Compound; Symmetry; System; Method; Calculated band gap E_g [eV]
trigonal HfSnS2Te2; #156; under biaxial strain of -0.5% in the (0001) plane; PBE+D3(BJ); 0.00